Simulation summary

monoclinic Cl6 Mn1 Sr1 (C2/c) was studied in r2SCAN+U+rVV10, where its mean Bader atomic volume of strontium equals 18.3 Å³, its mean Bader atomic volume of manganese equals 8.3 Å³ and its mean Bader atomic volume of chlorine equals 28.0 Å³. Within r2SCAN+rVV10, monoclinic Br12 Ca5 Pb1 (C2/m) is found to have a CB effective mass mn* within the layers of 1.1 m_e, a density-of-states mass of conduction electrons of 1.6 m_e, a 300 K effective density of conduction-band states NC of 5e+19 cm^-3, a ΔE to next CB of 0.56 eV, a mh* of 3.6 m_e and an effective mass of holes within the layers of 3.1 m_e. triclinic Ga2 Hg1 S1 Te3 (P1) was studied in r2SCAN+rVV10, where its Ga–S nearest-neighbor distance equals 2.30 Å, its Ga–Te nearest-neighbor distance equals 2.62 Å and its Hg–S nearest-neighbor distance equals 2.65 Å. Within DFT (r2SCAN), orthorhombic In9 Pd2 Sr3 (Immm) is found to have a V/N of 25.5 A^3/atom. rhombohedral Fe3 Mn2 O24 P6 Sb1 (R3) was studied in hybrid DFT (HSE06), where its calculated lowest direct bandgap equals 3.51 eV and its calculated SOC-corrected band gap equals 3.49 eV. Within DFT (r2SCAN), LaAu3Al2 (Cmcm) is found to have a ΔHf of -0.75 eV atom⁻¹. Within r2SCAN shifted to the HSE06 gap, monoclinic F5 Rh1 Tl2 (C2/c) is found to have a refractive index extrapolated to infinite wavelength of 1.89, a high-frequency dielectric constant of 3.59, an optical constant n at 589 nm of 1.96, an optical anisotropy Δn in the long-wavelength limit of 0.086, a refractive-index anisotropy at 589 nm of 0.130 and an Abbe number of 18. Within DFT (r2SCAN), monoclinic Si4 Ti3 Y2 (P21/c) is found to have a NN Si–Si separation of 2.49 Å, a Ti–Si nearest-neighbor distance of 2.56 Å and an Y–Si nearest-neighbor distance of 2.84 Å. In the lab, As1 Ca1 H1 O4 (weilite, P-1) shows a refractive index of 1.688 (at 589 nm). Within r2SCAN shifted to the HSE06 gap, monoclinic As1 Ca1 H1 O4 (P2/c) is found to have a refractive index extrapolated to infinite wavelength of 1.71, a high-frequency dielectric constant of 2.92, an optical constant n at 589 nm of 1.73, an optical anisotropy Δn in the long-wavelength limit of 0.063, a refractive-index anisotropy at 589 nm of 0.065 and an Abbe number of 57. trigonal Eu1 Mn1 O6 Te1 (P312) was studied in r2SCAN+U, where its total DOS at the Fermi energy calculated with SOC equals 0.34 per eV per atom. CsFe(CO3)2 (R-3) was studied in r2SCAN+U, where its Curie–Weiss temperature equals -99 K. Within DFT (r2SCAN), ScCu2As2 (P-3m1) is found to have a V/N of 17.1 A^3/atom. Within r2SCAN+U, cubic Ba1 Nb1 O6 Sr1 W1 (F-43m) is found to have a ΔHf of -2.94 eV atom⁻¹. Within DFT (r2SCAN), orthorhombic Hf1 Ir1 Y1 (Pnma) is found to have a spectral reflectance R(λ) at 450 nm of 41 %, a spectral reflectance R(λ) at 550 nm of 44 %, a spectral reflectance R(λ) at 633 nm of 47 % and a spectral reflectance R(λ) at 650 nm of 47 %. monoclinic Cs3 Dy1 Nd2 O6 (C2/m) was studied in DFT (r2SCAN), where its energy offset between the first and second valence bands equals 0.00 eV. Within DFT (r2SCAN), NiSnAs (Pmn21) is found to have a worst-axis ρ0λ of 43.8 ×10⁻¹⁶ Ω m².